Calculated properties

La4Al2O (I4/mmm) (+2.4% shear strain between [110] and [001]) was studied in DFT-HSE06, where its density of states within about 0.2 eV of the Fermi level equals 0.513 states/eV per atom, its energy relative to the unstrained cell equals 0.936 meV/atom and its shear stress equals 0.411 GPa. rhombohedral Ag2ZrCl6 (R-3, rhombohedral) was studied in DFT (LDA), where its mean electron mass equals 1.38 m_e. Within DFT-PBEsol, tetragonal ZrHf2Al4 (I4/mmm, tetragonal) is found to have an energy of formation of -0.36 eV/atom. TiCuPtAl (F-43m) was studied in r2SCAN+rVV10, where its volume equals 14.2 Å³/atom.